Simulation summary

N12 run on cubic intermetallic Mo3Pb [Pm-3n, No. 223], same cell size and shape as Mo3Sn finished: N(E) within ~0.2 eV of EF = 0.633 states/eV per atom
MACE-MPA-0 (machine-learned potential) run on hexagonal MoSi2C3 [P63mc, No. 186] finished: E_f = 0.01 eV per atom
optPBE-vdW run on tetragonal BaGaAlSe4 (barium gallium aluminum selenide) [P4/nbm, No. 125] finished: lowest optical phonon frequency at Γ (imaginary shown as negative) = 30.34 cm^-1
optB88-vdW run on cubic intermetallic NbMo2 [Fd-3m, No. 227] finished: N(E) within ~0.2 eV of EF = 1.286 states/eV per atom
r2SCAN run on zinc-blende Si0.5Ge0.5, +2.4% (111) biaxial strain finished: mean atomic volume = 22.2 Å3/atom
r2SCAN+SOC run on cubic KAgRbIrH6 [F-43m, No. 216] finished: calculated lowest direct bandgap = 2.679 eV
r2SCAN+D3(BJ) run on rhombohedral TeS2 [R-3m, No. 166] (remark: without LO-TO splitting) finished: ω_max(Γ) = 297 cm^-1
PET-MAD-S 1.6 (machine-learned potential) run on Al4GaN4As [Imm2] finished: Debye temperature ΘD from the average sound velocity = 640.3 K